First-principles data

rev-vdW-DF2//r2SCAN+rVV10 predicts that the reaction [C5H8O2]H* + RuO4 → [C5H8O2]ORuO2(OH)* at a full inhibitor layer of pivalic acid (bound by tBuCOOH + OH* → C5H9O2* + H2O; 2.8 per nm²), less one molecule per cell, on non-crystalline SiO$_{2}$ with 4.1 surface OH groups per square nanometer (supercell area of 1.45 nm²) (remark: not checked against measurements; one patch of a glass that a learned potential made; the slab has a lower form) has an apparent activation energy relative to the separated reactants of 0.91 eV, a barrier height measured from the adsorbed state of 1.37 eV and a reaction energy from the separated reactants to the adsorbed products of -1.06 eV.
r²SCAN gives an O atom (bonded to 2 In, 1 Ga and 1 Zn; 3.08 Å from the defect) at an O vacancy holding one H (charge +1; as H on metal; the missing O was bonded to 1 In, 1 Ga and 1 Zn; nearest metals In at 1.7 Å, Ga at 2.1 Å, Zn at 2.2 Å, Zn at 2.8 Å and Ga at 3.0 Å) in amorphous InGaZnO$_{4}$ quenched at 3 K/ps (remark: such values missed their lab check; a learned potential made the glass) a ¹⁷O C_Q of -1.91 MHz and an electric field gradient asymmetry parameter of 0.79.
RPA@PBEsol//r2SCAN+rVV10 predicts that the reaction HCl(g) → HCl(surface, split or whole) on HCl-treated amorphous HfO$_{2}$ with 3.3 HCl/nm² adsorbed on a surface that started with 6.7 OH/nm² (cell area 1.20 nm²) (remark: not checked against measurements; a rebuilt layer, which a real surface needn't reach; one patch of a glass that a learned potential made) has a cumulative average reaction energy up to this coverage, starting from zero of -1.26 eV.